Calculations on the splitting of H2* into 2 H* on RhAl(110) terminated by both Al and Rh, with Cl precoverage of 6.9 per nm² (supercell area of 1.01 nm²) with harmonic transition-state theory on r²SCAN+rVV10//rev-vdW-DF2 (remark: the same calculation in rev-vdW-DF2 missed its lab check on clean surfaces' barriers) yield a log10 of the forward rate coefficient in s⁻¹ at 200 °C of 13.0, a log10 of the forward rate coefficient in s⁻¹ at 300 °C of 13.1, a log10 of the forward rate coefficient in s⁻¹ at 400 °C of 13.1 and a log10 of the reverse rate constant in s⁻¹ at 300 °C, per site at unit coverages of 8.5.
Calculations on thermal atomic layer deposition of Al3Ti on the aluminum-terminated (110) surface of Al3Ti from Ti(N(CH3)2)4 followed by AlH(CH3)2 (doses: 10 Pa for 2 s then 100 Pa for 10 s, with 5 s purges) with a mean-field microkinetic model on optB88-vdW//rev-vdW-DF2 (worse than guessing on published processes) (remark: this model missed its lab check; the model has no sink for the precursor's carbon, so any that stays limits growth; saturation is unsure, as dense layers rebuild the surface; the cycles deposit an excess of the co-reactant's metal, with solid AlN favoured; the co-reactant alone keeps depositing its own metal) yield a net number of Ti atoms deposited per unit area per cycle at 100 °C of 0.010 atoms/nm² and a net number of Ti atoms deposited per unit area per cycle at 300 °C of 0.00 atoms/nm².
Calculations on the surface dissociation step CHCHCHCH* + * → CHCHCCH* + H* on Hf/N-terminated HfN(100) with rev-vdW-DF2 (remark: not checked against measurements) yield a ΔE_rxn (species adsorbed separately) of 0.56 eV.
With r²SCAN ΔSCF on r²SCAN+rVV10 geometries, we obtain for a surface Hf atom (bonded to 6 O, and to Cl of the adsorbate; 2.0 Å below the adsorbate-free surface's top heavy atom; one of 3 alike) beside the adsorbed product of the step O-H* + WCl5 → O-WCl4* + HCl on hydroxylated monoclinic HfO2(-111) surface (2.3 terminal OH/nm², 2.3 bridging OH/nm²) (adsorbate coverage of 0.76 per nm²) (remark: its lab check passed, but had no case like this; its calibration, in a metal, may not carry over; the product may have lower forms; less sure for a transition metal in a compound) a binding energy E_b of the hafnium 4f7/2 level with respect to the vacuum level of the surface without adsorbates (calibrated to one measured line) of 21.55 eV.
Calculations on Si on Zr's site next to Sr on Zr's site in monoclinic ZrO2 in P21/c (charge -2, C1 symmetry, atom: the defect's Si, with 4 O as neighbours) with DFT-r2SCAN (remark: the structure may be metastable in r2SCAN) yield an on-site force constant along the stiffest axis (all other atoms fixed) of 52.2 eV/Å², an on-site IFC (intermediate axis, other atoms fixed) of 42.3 eV/Å² and an on-site force constant along the softest direction (all other atoms fixed) of 30.7 eV/Å².
With LAK on r²SCAN geometries, we obtain for a Zn atom (bonded to 4 O and 1 H; to 4 O without the defect; 1.93 Å from the defect) at an O vacancy holding one H (charge -1; as H on metal; the missing O was bonded to 1 In and 3 Zn; nearest metals Zn at 1.6 Å, Zn at 1.9 Å, In at 2.1 Å, Zn at 2.5 Å and Zn at 3.1 Å) in a-In-Zn-O (cation ratio In:Zn = 1:5) (remark: such values missed their lab check; a learned potential made the glass; it may ionize in a larger cell; metals trap two of the electrons, and in HSE06 such forms are almost never as stable as charge +1; the sign means little, as η is near 1) a C_Q(⁶⁷Zn) of -23.1 MHz.
With r²SCAN+rVV10 with HSE06 band edges, we obtain for carbon at the antimony position in stibnite antimony trisulfide in Pnma, orthorhombic (Wyckoff 4c, CN = 5 (S), d_avg = 2.70 Å) (remark: such peaks were too low in GaN; this method missed its lab check on levels) a luminescence band maximum for radiative capture of a hole by the defect with charge -1 of 1.27 eV.
With DFT-HSE06, we obtain for lithium at the carbon position in 4H-silicon carbide (polytype 4H, site C(k), defect charge +1, Li off-site after relaxation, similar to interstitial + adjacent vacancy) (remark: from a small supercell, whose images affect the defect strongly) an interatomic distance between Li and the 7th nearest of the silicon atoms neighboring it or its starting position of 3.51 Å and a longitudinal spring constant between lithium and its 7th nearest silicon atom among the neighbors of its relaxed and initial positions of 0.1 eV/Å².
Calculations on the reaction P=O + HCl → P(Cl)-OH of one molecule with one P=O bond in phosphosilicate glass with one P to eight Si (modelled as Si32P4O74) (at one 1.45 Å bond picked for a low transition state and for a low product, with the attacked P bonded to 4 O, and the double bond's O to 1 P) with r²SCAN on r²SCAN+rVV10 geometries (remark: barely checked against measurements; the glass is a bond-switching model; probably about 0.2 eV too low, to judge by coupled cluster on molecules; a higher saddle may lie on the way) yield a TS energy (relative to the isolated molecule and bare glass) of 1.19 eV and a barrier to reaction from the molecule's energetically most favourable state beside the bond of 0.06 eV.
Calculations on the ligand transfer F* + Al(CH3)2(OCH3) → OCH3* + AlF(CH3)2, which hands OCH3 to a top Zr atom (originally bonded to 6 F) on (100) face of β-ZrF4 (1.54 nm² supercell) with HSE06-D3(BJ)//r²SCAN+rVV10 (remark: not checked against measurements) yield an energy of adsorption before the reaction step (negative if bound) of -2.36 eV, a net reaction energy including product desorption, relative to the separated reactants of -0.68 eV, a reaction energy from the separated reactants to the adsorbed products, before desorption of -2.44 eV and a product desorption energy of 1.76 eV.
With PBEsol on HSE06 geometries, we obtain for cobalt in an interstitial position in diamond cubic silicon (charge 0, spin 1/2, about D3d symmetry, nucleus: Si with 4 Si at 2.36 Å, 5.88 Å from the atom with the most spin, mean of 2 alike) (remark: not HSE06's ground state; another electronic state than HSE06's; not a gapped ground state in this method) a local spin population from Voronoi analysis of -0.001 electrons.
With RPBE//rev-vdW-DF2, we obtain for the reaction Ru(hfac)2(CO)2* → Ru(CF3C(O)CC(CF3)O)(hfac)(CO)2* + H* on Ru(0001) precovered with 15.7 Zn per nm² (1.59 nm² cell, hfac: hexafluoroacetylacetonate) (remark: the barrier may be too high, as the path starts above the reactants' lowest state; the clean surface was searched harder than the layer; it binds differently on the clean surface) a difference in gas-referenced transition-state energy between the covered and clean surfaces (covered − clean) of 2.54 eV.
With RPBE//r²SCAN+rVV10, we obtain for the etch step H(g) → H (on its neighbour Si), with the surface's Si-Si parted (the first reaction of H• near the Si-Si back bond of (*GeCl)(*Si)2SiCl) on 2×1-reconstructed Si0.5Ge0.5(100) surface, one Cl per dimer atom (near the site: one Si atom starts bonded to Si at 2.36, Si at 2.36, Si at 2.39, Ge at 2.41 Å, 1.22 nm² cell) (remark: r2SCAN+rVV10 missed its lab check on barriers; another bond may react more easily; one random arrangement of the alloy; semilocal DFT tends to lower or remove radicals' barriers; the saddle may be that of another motion) an activation barrier relative to the adsorbed state of 0.11 eV, an apparent activation barrier relative to the separated reactants of 0.19 eV, a barrier height for the reverse reaction of 0.99 eV and an overall barrier (largest rise from any state to a later one) of 0.19 eV.
Calculations on aq. H2O2 oxidation of Cd(OH)(H2O)2-SH (Cd-S bond, CdS cluster model) (reactants plus 3 explicit H2O, etchant conc. 1 M, multistep oxidative route) with PBE0-D3(BJ)/SMD//B3LYP-D4 (remark: this method missed its lab check; the change with temperature is unreliable; the metal has fewer neighbors than in many solids, so may react far more easily than its film; the metal may hold too few waters; ωB97M-V's barriers on metals are below measured ones) yield a log10 of the Eyring rate constant per bond (s⁻¹) at 80 °C and 1 M etchant of -4.5.
Calculations on Si on As's site next to a vacancy of As in zinc-blende GaAs in F-43m (charge +1, spin 1/2, about Cs symmetry, nucleus: Ga with 3 As at 2.45 to 2.46 Å, with the most spin) with r²SCAN on HSE06 geometries (remark: this charge is never the stable one) yield a local spin population from Voronoi analysis of 0.389 electrons.
Calculations on SiH2(NEt2)2 adsorbed on hydroxylated bixbyite In2O3(111), with 3.4 bridging OH per nm² (non-dissociative adsorption, θ = 0.56 nm⁻²) with RPBE-D3//r²SCAN+rVV10 (remark: not checked against measurements; at best metastable, as a reacted form is lower in r2SCAN+rVV10; a bond of the surface opens) yield an adsorption energy E_ads (negative = exothermic) of -1.05 eV.